We ran HSE06 on r2SCAN geometries on rhenium replacing silicon at the Shockley partial of 30° character in elemental silicon (Si) (#227) (Burgers vector 1/6⟨112⟩, line along ⟨110⟩, glide plane (111), core structure: glide set, with its core atoms paired along the line, one defect per 15.4 Å of line) (remark: the same calculation in r2SCAN missed its lab check) and found that its binding energy to the dislocation (positive if they attract, charge -1) is 0.46 eV and its binding energy to the dislocation (positive if they attract, charge 0) is 0.47 eV. We ran dielectric-dependent r2SCAN hybrid on r2SCAN geometries on substitutional Si on the C site at the C-core 90° Shockley partial in the basal plane of carborundum (SiC) (#186) (4H polytype, Burgers vector 1/3⟨1-100⟩, line along ⟨11-20⟩, glide plane (0001), core structure: glide set, with the single-period reconstruction, one defect per 12.3 Å of line) (remark: the same calculation in r2SCAN missed its lab check in Si; the clean core has a lower form, which was corrected for) and found that its binding energy to the dislocation (positive if they attract, charge 0) is 2.48 eV. We ran HSE06 on r2SCAN geometries on Cu interstitial at the As core of the perfect 60° dislocation in gallium monoarsenide (GaAs) (#216) (Burgers vector 1/2⟨110⟩, line along ⟨110⟩, glide plane (111), core structure: glide set, with a 5/7 ring and a single period, one defect per 16.0 Å of line) (remark: the same calculation in r2SCAN missed its lab check in Si; includes the potential of a charged line, which depends on the cell) and found that its binding energy to the dislocation (positive if they attract, charge +1) is 1.20 eV. When substitutional Si on the Sb site at the Sb-core 30° Shockley partial in gallium(III) antimonide (GaSb) (#216) (Burgers vector 1/6⟨112⟩, line along ⟨110⟩, glide plane (111), core structure: glide set, with its core atoms paired along the line, one defect per 17.3 Å of line) is calculated with HSE06 on r2SCAN geometries (remark: the same calculation in r2SCAN missed its lab check in Si; includes the potential of a charged line, which depends on the cell; an electronic state is unsure), the binding energy to the dislocation (positive if they attract, Fermi level 0.1 eV above the valence band) is 0.26 eV and the binding energy to the dislocation (positive if they attract, Fermi level 0.65 eV above the valence band) is 0.26 eV. When interstitial H at the 1/2⟨111⟩ screw dislocation in Ta (Im-3m) (Burgers vector 1/2⟨111⟩, line along ⟨111⟩, one defect per 8.5 Å of line) is calculated with GGA-PBEsol (remark: the same calculation in r2SCAN missed its lab check; only the best place tried, as it's hardly bound or is repelled), the binding energy to the dislocation (positive if they attract) is 0.00 eV. We ran r²SCAN on interstitial H at the In core of the Lomer edge dislocation in InP (F-43m) (Burgers vector 1/2⟨110⟩, line along ⟨110⟩, glide plane (001), core structure: 5/7 ring, one defect per 16.7 Å of line) (remark: this method missed its lab check in Si; includes the potential of a charged line, which depends on the cell; the crystal between the cell's cores is strongly sheared) and found that its binding energy to the dislocation (positive if they attract, Fermi level 0.37 eV above the valence band) is 1.19 eV and its binding energy to the dislocation (positive if they attract, Fermi level 0.61 eV above the valence band) is 1.19 eV.